Calculated properties

- Ir₂Al₈Ge [C2/m], (0 1 0) surface plane, 7.1 Å thick film: r2SCAN surface energy per unit area 1.29 J m⁻²
- LaNiGa [P6₃/mmc], (112̄0) surface plane, 8.5 Å thick film: LDA (remark: doubtful: it includes the strain energy of another functional's geometry) surface energy per unit area 1.32 J m⁻²
- LiSc2NbO6 [R3], Co substituting for Li, 1 in 4: DD-PBE0 theoretical energy gap between occupied and unoccupied states 2.368 eV, net spin magnetic moment per cell 2 Bohr magnetons, largest on-site spin moment 1.972 Bohr magnetons
- TiNiAl₂ [P3m1], (112̄0) surface plane, 7.0 Å thick film: HSE06 workfunction 3.65 eV
- ZrPt₃Se₅Te₃ [P3m1], S(Se) (site 5 of 5), 1 in every 15 substituted: r2SCAN+rVV10 unit-cell parameter a 3.853 Å, unit cell dimension c 22.28 Å, average bond length at the dopant site (3 nearest neighbors) 2.585 Å, relative change in volume per atom -0.235 %
- CdHgZn₂Se₄ [P4̄2m], neutral V(Se), 32-atom simulation cell, with respect to the elemental phases: LDA (remark: doubtful: it includes the strain energy of another functional's geometry) ΔEf 2.92 eV
- Ba₂Bi₂S₅ [C2/m], neutral Hᵢ, 36-atom simulation cell, with respect to the elemental phases: HSE06 (remark: doubtful: it includes the strain energy of another functional's geometry) ΔEf 1.26 eV
- Hf₆Al₂N [Fm3̄m], (1 1 1) surface plane, 10.0 Å thick film: r2SCAN workfunction 4.24 eV
- Cu3Au-type VIr₃, Ti(Ir), 1 in every 24 substituted: r2SCAN unit-cell parameter a 3.815 Å, average bond length at the dopant site (12 nearest neighbors) 2.720 Å, relative change in volume per atom 0.424 %
- Ba₂AuInO₄ [P4/mmm], neutral In(Au), simulation box of 32 atoms: HSE06 (remark: doubtful) theoretical largest energy gap near the Fermi level 0.763 eV
- orthorhombic lanthanum gallate [Pnma], Pr(La), 1 in every 8 substituted: r2SCAN (remark: doubtful: it includes the strain energy of another functional's geometry) substitution energy E_sub -0.03 eV
- Cd₂ZnS₂Se [R3], neutral V(Zn) (next to 4 S), simulation box of 48 atoms: r2SCAN average displacement of first-nearest-neighbor atoms away from the defect site 0.085 Å, maximum atomic displacement in the host lattice 0.112 Å